Compound & System & Theory & Remark & Fermi-referenced Ir 4f7/2 XPS binding energy calibrated to a single measured peak [eV] & E$_B$(Ir 4f7/2) − E$_B$(substrate Ir 4f7/2) [eV] \\
\hline
Ir(111), with a quarter layer of O in fcc hollows (2×2) & surface Ir atom (bonded to 9 Ir, and to N of the adsorbate; 1.1 Å below the adsorbate-free surface's top heavy atom) beside intact adsorbed pyridine, coverage 0.98 per nm² & RPBE ΔSCF on r²SCAN+rVV10 geometries & its lab check passed, but had no case like this; at best metastable, as a reacted form is lower & 60.51 & -0.30 \\